| Formula | Space group | Theory | Remark | Energy of mixing ΔE_mix (reference states: HfTaTi2O8 and HfTaRu2O8, both in space group C2/m) [meV per atom] |
|---|---|---|---|---|
| HfO8RuTaTi | P-1 | SevenNet-0 (machine-learned potential) | doubtful: the cell and its end members may not have kept one structure | -20.70 |